We ran PET-OMAD-S (machine-learned potential) on Ba2ZrTiO6 (P4/mmm) (-3% uniaxial strain along [110]) and found that its V/N is 13.4 Å³/atom. When Ba3TaRu2O9 (P4/mmm) is calculated with DFT-PBE (remark: not the ground state), the theoretical density is 7.670 g/cm^3, the avg. NN distance rNN is 2.170 Å, the cell parameter a is 4.068 Å, the c is 12.29 Å and the mean bond length between the Ru site and its 6 nearest neighbours is 2.051 Å. We ran MACE-MPA-0 (machine-learned potential) on SrCaPb2O6 (I-42m) (on the lattice of SrCaSn2O6) and found that its minimum optical phonon frequency ω_min at the Γ point (imaginary modes negative) is -186.0 cm⁻¹. When LiVNbO4 (P4_322) is calculated with DFT-PBEsol (remark: not the ground state), the V/N is 10.9 Å³/atom. We ran rev-vdW-DF2 on SbBN2 (Pmmn) and found that its density of states within about 0.2 eV of the Fermi energy is 0.266 states/eV per atom. We ran WC on wurtzite CdS (P63mc) and found that its CBM effective mass is 0.12 mₑ. As measured, CdS (P63mc) has an electron mass of 0.21 m_e (hexagonal). When Ru2Pt (P-62m) is calculated with vdW-DF (remark: doubtful: it includes the strain energy of another functional's geometry), the enthalpy of formation is 0.14 eV/atom. We ran SevenNet-l3i5+D3(BJ) (machine-learned potential) on In3GaSe3S (P3m1) (biaxially strained by -1.5% in the (0001) plane) and found that its strain-induced change in total energy is 3.452 meV/atom and its mean biaxial stress (tension positive) is -1.379 GPa. When Rb2LiInCl6 (P4/mmm) is calculated with DFT-PBEsol, the CBM effective mass is 0.60 mₑ. When Ni3C (Pnma) is calculated with DFT-r2SCAN, the computed bandgap energy is 0.00 eV. We ran WC on Mn6RuPd (P-6m2) (+1.5% biaxial strain in the (0001) plane, other dimensions held) and found that its density of states within about 0.2 eV of the Fermi energy is 1.112 states/eV per atom. We ran MACE-MPA-0 (machine-learned potential) on MnVNP (Cc) and found that its VRH shear modulus G is 45.19 GPa and its VRH Young's modulus is 121.1 GPa.